{"compound": "Ir2Ag3PtNi2Al8", "space_group": "Amm2", "method": "vdW-DF2", "theoretical electronic band gap [eV]": 0.00}
{"compound": "WMo3Se4Te4", "space_group": "Cm, no. 8", "system": "nanosheet, 2-layer", "method": "r2SCAN+D3(BJ)-ATM", "theoretical electronic band gap [eV]": 0.76}
{"compound": "Ta4Ru", "space_group": "I4/m, no. 87", "system": "(110) slab, 15.3 Å thin film", "method": "HSE06 hybrid DFT", "theoretical electronic band gap [eV]": 0.00}
{"compound": "In6HgTe4", "space_group": "P-1, no. 2", "system": "(110) slab, 8.1 Å thin film", "method": "HSE06 hybrid DFT", "theoretical electronic band gap [eV]": 0.87}
{"compound": "LaCuIn2", "space_group": "Cmcm", "system": "(001) surface, 10.9 Å film", "method": "HISS", "theoretical electronic band gap [eV]": 0.00}
{"compound": "ScAu5", "space_group": "C2/m, no. 12", "system": "(010) slab, 4.1 Å thin film", "method": "HSE06 hybrid DFT", "theoretical electronic band gap [eV]": 0.00}
{"compound": "Ca5Pt2", "space_group": "C2/c", "system": "(001) surface, 3.7 Å film", "method": "DFT (PBEsol)", "theoretical electronic band gap [eV]": 0.00}
{"compound": "Ge4TeS3Se4", "space_group": "P1, no. 1", "method": "rev-vdW-DF2", "theoretical electronic band gap [eV]": 0.76}
{"compound": "TiPd2", "space_group": "C2/m, no. 12", "method": "HSE06 hybrid DFT", "theoretical electronic band gap [eV]": 0.00}
{"compound": "MgPtIn", "space_group": "F-43m, no. 216", "system": "(110) slab, 8.9 Å thin film", "method": "HSE06 hybrid DFT", "theoretical electronic band gap [eV]": 0.00}
{"compound": "DyNi2Si2", "space_group": "I4/mmm", "method": "DFT (PBEsol)", "theoretical electronic band gap [eV]": 0.00}
{"compound": "SrPdMnGe2", "space_group": "I-4m2", "system": "(100) surface, 8.5 Å film", "method": "HSE06 hybrid DFT", "theoretical electronic band gap [eV]": 0.00}